{"formula": "FeCo", "sg": "Pm3̄m, #221", "case": "in tension along [100], other stresses relaxed", "xc": "GGA-PBEsol", "frequency of the softest non-translational phonon mode in a small supercell under 10% tensile strain (negative values denote imaginary modes) [THz]": 1.80}
{"formula": "zinc-blende InP", "sg": "F-43m", "case": "Mg on In's site next to a vacancy of P, in its lowest form at each charge", "xc": "HSE", "P_min (q = 0), lowest principal value of the elastic dipole tensor Pij (P > 0 for expansion) [eV]": -9.9, "median of the three elastic dipole tensor eigenvalues for the defect with charge 0 (positive when the crystal tends to expand) [eV]": -3.6, "elastic dipole tensor, max. principal value (q = 0, > 0 for expansion) [eV]": -2.3}